When substitutional N at the O site in a-InGaZnO with In:Ga:Zn = 2:1:2 (oxygen site, original nearest neighbors: Zn 1.98 Å, In 2.08 Å, In 2.09 Å) is calculated with HSE06 (remark: a learned potential made the glass; not checked against measurements, and a related check on crystals missed; the RPA puts such levels lower in energy; one site in one model), the charge-state transition level (+1/−1) under the CBM is 0.71 eV.

When a +2 charged peroxide defect (self-trapped holes) in amorphous indium gallium zinc oxide (In:Ga:Zn = 3:1:1) (within a few Å of an O atom contributing to the VBM, initially fourfold coordinated by Zn (1.93 Å) and In (2.15, 2.22, 2.26 Å)) is calculated with HSE06 (relaxed in HSE06) (remark: a learned potential made the glass; not checked against measurements, and a related check on crystals missed; one site in one model), the charge-state transition level (+2/0) under the CBM is 1.41 eV and the charge-state transition level (+2/0) referenced to the VBM is 0.97 eV.